{"compound": "AgFeSb", "space_group": "#129", "method": "r²SCAN-L", "density of states within about 0.2 eV of the Fermi level [states/eV per atom]": 0.563, "spin polarisation near the Fermi level [%]": -37.80, "largest spin moment on one atom [μB]": 2.670}